Formula	Symmetry	System	Theory	Remark	e²qQ/h of ²⁷Al [MHz]	Voronoi atomic spin population ρ [electrons]
wurtzite AlN	P63mc	O on N's site next to Sc on Al's site, charge 0, spin 1/2, about C1 symmetry, nucleus: Al with 4 N at 1.87 to 1.90 Å, 5.31 Å from the atom with the most spin	DD-PBE0 on HSE06 geometries	-	2.14	0.010
sapphire (Al₂O₃)	-	carbon–calcium defect pair (C(O)–Ca(Al)), charge 0, spin 1/2, about C1 symmetry, nucleus: Al with 5 O at 1.77 to 2.20 Å and 1 C at 1.94 Å, 1.94 Å from the atom with the most spin	DD-PBE0 on HSE06 geometries	this charge is never the stable one	-8.75	0.044